Computed values

an N vacancy complexed with added fluorine near the interface of a Si$_{2}$N$_{2}$O film with its Si(001) substrate (0.2 Å into the Si from interface 1) was studied in DFT-r2SCAN (remark: one site in one model; the defect moves or rebonds away from this site; not checked against measurements), where its fluorine binding energy relative to the interstitial 3.3 Å inside amorphous Si$_{2}$N$_{2}$O, with the Fermi level at the silicon valence band maximum (positive if bound) equals 1.89 eV.